Computed values

Compound; Space group; System; Theory; Result
Sr3Al2Sn4; C2/m; -; r2SCAN meta-GGA; N(E) within ~0.2 eV of EF 0.078 states/eV per atom
Ca6LaTe8; I4/mmm, #139; neutral Va(Te) defect (5-fold site), relative to the pure elements, supercell of 30 atoms; DFT (PBEsol); defect formation enthalpy ΔHf 1.07 eV